CaCl2 (calcium dichloride), ultrathin sheet, +1.2% biaxial strain in its plane / revPBE+D3(BJ) / VBM depth below vacuum: 8.11 eV
GaS (gallium monosulfide), ultrathin sheet, +0.8% uniaxial strain along a shortest lattice vector / PW91 / VBM depth below vacuum: 6.27 eV
InS (indium(II) sulfide), ultrathin sheet, on the lattice of InSe / PBEsol / VBM depth below vacuum: 6.15 eV
Bi2SSeTe, sheet / HSE03 (remark: doubtful) / VBM depth below vacuum: 6.63 eV
WS2 (tungsten(IV) sulfide), ultrathin sheet / HSE06 / VBM depth below vacuum: 6.10 eV
GeSe (germanium(II) selenide), ultrathin sheet / PBE / VBM depth below vacuum: 4.89 eV
TlGaTe2 (thallium gallium ditelluride), ultrathin sheet, -1.5% uniaxial strain in its plane, at right angles to a shortest lattice vector / HSE06@PBE (remark: doubtful) / VBM depth below vacuum: 4.89 eV
Mo2SSe3, sheet, +3.2% uniaxial strain along a shortest lattice vector / LDA (remark: doubtful) / VBM depth below vacuum: 5.42 eV
AlN (aluminium nitride), ultrathin sheet / PBE / VBM depth below vacuum: 5.32 eV
ScTeCl, sheet, -1% uniaxial strain along a shortest lattice vector / HSEsol / VBM depth below vacuum: 7.63 eV
InGaSSe, sheet / PBE+SOC (remark: doubtful) / VBM depth below vacuum: 6.33 eV
HgPSe2S, ultrathin sheet / PW91 / VBM depth below vacuum: 5.93 eV
ordered GeS0.5Se0.5, ultrathin sheet / PBE / VBM depth below vacuum: 4.70 eV
Sb3ScSe2Te4, ultrathin sheet, on the lattice of Sb3GaSe2Te4 / PBE (remark: doubtful) / VBM depth below vacuum: 4.81 eV
ZrSSe, sheet, +0.5% biaxial strain in its plane / HSE06 (remark: doubtful) / VBM depth below vacuum: 6.35 eV
ordered As2Se1.5S1.5, ultrathin sheet, +1% uniaxial strain along a shortest lattice vector / HSE06 (remark: doubtful) / VBM depth below vacuum: 6.25 eV